r2SCAN+rVV10 predicts that RbBa2AlTe4 [Pnma] has a rigidity modulus of 11 GPa and an elastic modulus (E) of 28 GPa. r2SCAN+rVV10 predicts that orthorhombic Bi1 Te2 Y3 [Immm, orthorhombic] has a rigidity modulus of 32 GPa and an elastic modulus (E) of 83 GPa.